DFT results

Within BLYP, CaF2 in Fm-3m is found to have a polycrystalline shear modulus G of 37.1 GPa, an aggregate Young's modulus of 95.7 GPa, a Poisson's ratio of a randomly oriented polycrystal of 0.290, a single-crystal elastic constant C11 of 151 GPa, a single-crystal elastic constant C12 of 38.1 GPa and a single-crystal elastic constant C13 of 38.1 GPa. When it is measured, the shear modulus is 42 GPa (polycrystal), the Young's modulus is 110 GPa, the Poisson's ratio is 0.283 (fluorite, 298 K, Hill average of single-crystal constants, pulse ultrasonic), the C11 is 164 GPa (fluorite, single crystal) and the C12 is 43.98 GPa (single crystal, 298 K).

alpha-zinc phosphide in P42/nmc (using the r²SCAN-relaxed structure) was studied in r²SCAN with independent particles and HSE06's gap, where absorption reaches 1 per μm, where its computed optical band gap equals 2.08 eV. As measured, it has a band gap of 1.5 eV.